crystal & space group & system & theory & remark & result \\
\hline
beta-Si3N4 & P63/m & Mg on Si's site next to Ti on Si's site, net spin 0 μB at charge 0 and 1 μB at charge -1, in a metastable form at charge -1 & r²SCAN & the spin is unsure; one vibration describes it poorly; the carrier changes its orbital on the way; the carrier moves to other atoms on the way, and a lower barrier may exist; such barriers missed their lab check, and real ones can be far lower & classical capture barrier from the configuration-coordinate curves (electron capture at charge 0) 1.58 eV \\
ordered Hf$_{0.5}$Zr$_{0.5}$O$_2$ & Pc, #7 & N substituting for O, O site, 2 Hf + 2 Zr neighbours at a mean 2.19 Å, net moment 1 μB at charge 0 and 0 μB at charge -1, metastable form at charge 0 & DD-r²SCAN & one charge is never the lowest (negative U); the host also self-traps holes; from an extrapolated curve; such barriers missed their lab check, and real ones can be far lower & classical capture barrier from the configuration-coordinate curves (hole capture at charge -1) 0.15 eV \\
rutile TiO2 & P42/mnm & Hg on Ti's site, net spin 1 μB at charge +1 and 0 μB at charge 0 & HISS & one charge is never the lowest (negative U); depends on the cell's size; the host also self-traps holes; such barriers missed their lab check, and real ones can be far lower & classical capture barrier from the configuration-coordinate curves (hole capture at charge 0) 0.03 eV; Marcus capture barrier (hole capture at charge 0) 0.02 eV \\
bixbyite diindium trioxide & - & Se substituting for O, total magnetic moment 0 μB for q = +2 and 1 μB for q = +1 & r²SCAN & one charge is never the lowest (negative U); from an extrapolated curve; such barriers missed their lab check, and real ones can be far lower & classical capture barrier from the configuration-coordinate curves (electron capture at charge +2) 0.17 eV; Marcus capture barrier (electron capture at charge +2) 0.13 eV \\
zinc-blende SiGe & F-43m & vacancy of Si next to interstitial H, an ordered alloy, net spin 1 μB at charge 0 and 2 μB at charge -1 & DD-r²SCAN & the spin is unsure; from an extrapolated curve; such barriers missed their lab check, and real ones can be far lower & classical capture barrier from the configuration-coordinate curves (electron capture at charge 0) 0.86 eV \\
diamond cubic Si & Fd-3m & In on Si's site next to interstitial C, net spin 1 μB at charge 0 and 0 μB at charge -1 & r²SCAN & from an extrapolated curve; such barriers missed their lab check, and real ones can be far lower & classical capture barrier from the configuration-coordinate curves (hole capture at charge -1) 0.64 eV \\
monoclinic gallium sesquioxide & - & Au substituting for Ga, Ga site in a shell of 6 O, mean radius 2.00 Å, charge states -1 and -2 with net moments of 1 μB and 0 μB respectively & DD-r²SCAN & it has rearranged away from the named sites; one vibration describes it poorly; such barriers missed their lab check, and real ones can be far lower & classical capture barrier from the configuration-coordinate curves (electron capture at charge -1) 0.22 eV; Marcus capture barrier (electron capture at charge -1) 0.07 eV \\
monoclinic zirconium(IV) oxide & P2$_1$/c, #14 & Pd substituting for Zr, total magnetic moment 0 μB for q = -2 and 1 μB for q = -3 & DD-r²SCAN & the host also self-traps holes; such barriers missed their lab check, and real ones can be far lower & classical capture barrier from the configuration-coordinate curves (hole capture at charge -3) 2.14 eV; Marcus capture barrier (hole capture at charge -3) 1.87 eV \\
4H-carborundum & - & complex formed by a C-on-Si antisite defect and Cl substituting for C, hexagonal (h) C site and quasicubic (k) Si site, spin moment 0 μB (q = +3) and 1 μB (q = +2), metastable at q = +2 & DD-r²SCAN & such barriers missed their lab check, and real ones can be far lower & classical capture barrier from the configuration-coordinate curves (hole capture at charge +2) 0.19 eV; Marcus capture barrier (hole capture at charge +2) 0.23 eV \\
wurtzite gallium mononitride & - & complex formed by P substituting for N and interstitial H, total magnetization (μB): 1 for q = 0, 0 for q = -1, metastable minimum for q = 0 & HISS & one charge is never the lowest (negative U); such barriers missed their lab check, and real ones can be far lower & classical capture barrier from the configuration-coordinate curves (electron capture at charge 0) 0.12 eV; Marcus capture barrier (electron capture at charge 0) 0.28 eV; Marcus capture barrier (hole capture at charge -1) 0.33 eV \\
alpha-Al2O3 & R-3c & Hf on Al's site next to interstitial H, net spin 0 μB at charge 0 and 1 μB at charge -1 & HISS & from an extrapolated curve; such barriers missed their lab check, and real ones can be far lower & classical capture barrier from the configuration-coordinate curves (electron capture at charge 0) 0.00 eV \\
indium gallium zinc oxide & P2/m, #10 & complex formed by Mg substituting for Zn and a Zn vacancy, ordered-cation model, N↑ − N↓ equivalent to 1 μB at q = +1 and 0 μB at q = 0 & DD-r²SCAN & one charge is never the lowest (negative U); such barriers missed their lab check, and real ones can be far lower & classical capture barrier from the configuration-coordinate curves (electron capture at charge +1) 0.05 eV; Marcus capture barrier (electron capture at charge +1) 0.07 eV; Marcus capture barrier (hole capture at charge 0) 0.02 eV \\
cubic yttrium sesquioxide & Ia$\bar{3}$, #206 & F substituting for O, total magnetic moment 0 μB for q = +1 and 1 μB for q = 0 & r²SCAN & the host also self-traps holes; such barriers missed their lab check, and real ones can be far lower & classical capture barrier from the configuration-coordinate curves (hole capture at charge 0) 1.95 eV \\
sinoite (disilicon dinitride oxide) & - & Sb substituting for Si, total magnetic moment 0 μB for q = -1 and 1 μB for q = -2 & r²SCAN & one charge is never the lowest (negative U); the same atoms are lower as another defect; such barriers missed their lab check, and real ones can be far lower & classical capture barrier from the configuration-coordinate curves (electron capture at charge -1) 0.27 eV; Marcus capture barrier (electron capture at charge -1) 0.17 eV; Marcus capture barrier (hole capture at charge -2) 2.00 eV \\
monoclinic HfO2 & P21/c & C on O's site next to Sn on Hf's site, on the O site with 3 Hf neighbours at a mean 2.08 Å, net spin 1 μB at charge +3 and 0 μB at charge +2 & HISS & it has rearranged away from the named sites; one charge is never the lowest (negative U); the host also self-traps holes; such barriers missed their lab check, and real ones can be far lower & classical capture barrier from the configuration-coordinate curves (hole capture at charge +2) 0.53 eV; Marcus capture barrier (hole capture at charge +2) 0.26 eV \\
zincite (zinc monoxide) & - & vanadium substituting for Zn, total magnetic moment 1 μB for q = +2 and 2 μB for q = +1 & DD-r²SCAN & from an extrapolated curve; such barriers missed their lab check, and real ones can be far lower & classical capture barrier from the configuration-coordinate curves (electron capture at charge +2) 0.06 eV \\
cubic BAs & F-43m & Cu on B's site, net spin 1 μB at charge -1 and 0 μB at charge -2 & DD-r²SCAN & from an extrapolated curve; such barriers missed their lab check, and real ones can be far lower & classical capture barrier from the configuration-coordinate curves (hole capture at charge -2) 2.09 eV \\
h-boron nitride & P6$_3$/mmc, #194 & interstitial H, total magnetic moment 1 μB for q = 0 and 0 μB for q = -1 & HISS & one charge is never the lowest (negative U); such barriers missed their lab check, and real ones can be far lower & classical capture barrier from the configuration-coordinate curves (electron capture at charge 0) 0.67 eV; Marcus capture barrier (electron capture at charge 0) 1.05 eV \\
wurtzite AlN & P63mc & Tc on Al's site, net spin 4 μB at charge 0 and 5 μB at charge -1, in a metastable form at charge 0 & HSE & such barriers missed their lab check, and real ones can be far lower & classical capture barrier from the configuration-coordinate curves (electron capture at charge 0) 0.37 eV; Marcus capture barrier (electron capture at charge 0) 0.38 eV; Marcus capture barrier (hole capture at charge -1) 1.94 eV \\
rock-salt magnesium monoxide & - & Zr substituting for Mg, total magnetic moment 1 μB for q = +1 and 2 μB for q = 0 & DD-r²SCAN & the carrier changes its orbital on the way; from an extrapolated curve; such barriers missed their lab check, and real ones can be far lower & classical capture barrier from the configuration-coordinate curves (electron capture at charge +1) 0.02 eV \\
low quartz (silicon(IV) oxide) & - & complex formed by P substituting for Si and interstitial H, total magnetic moment 0 μB for q = +2 and 1 μB for q = +1 & r²SCAN & a lower electronic state was found; it has rearranged away from the named sites; one charge is never the lowest (negative U); the pair isn't bound at some charges; the carrier changes its orbital on the way; one vibration describes it poorly; such barriers missed their lab check, and real ones can be far lower & classical capture barrier from the configuration-coordinate curves (hole capture at charge +1) 0.48 eV \\
rutile SnO2 & P42/mnm & S on O's site, net spin 0 μB at charge +6 and 1 μB at charge +5, in a metastable form at charge +5 & DD-r²SCAN & it has rearranged away from the named sites; one charge is never the lowest (negative U); the same atoms are lower as another defect; an unsure charge correction; one vibration describes it poorly; such barriers missed their lab check, and real ones can be far lower & classical capture barrier from the configuration-coordinate curves (hole capture at charge +5) 0.10 eV \\
hexagonal lanthanum sesquioxide & P$\bar{3}$m1, #164 & C substituting for La, total magnetization (μB): 1 for q = -2, 2 for q = -3, metastable minimum for q = -2 & r²SCAN & one charge is never the lowest (negative U); the same atoms are lower as another defect; the carrier changes its orbital on the way; the host also self-traps holes; from an extrapolated curve; such barriers missed their lab check, and real ones can be far lower & classical capture barrier from the configuration-coordinate curves (hole capture at charge -3) 0.84 eV \\
zinc-blende gallium monoarsenide & F$\bar{4}$3m, #216 & Pd substituting for Ga, total magnetic moment 3 μB for q = 0 and 2 μB for q = -1 & HISS & the spin is unsure; from an extrapolated curve; such barriers missed their lab check, and real ones can be far lower & classical capture barrier from the configuration-coordinate curves (electron capture at charge 0) 1.52 eV; classical capture barrier from the configuration-coordinate curves (hole capture at charge -1) 0.36 eV \\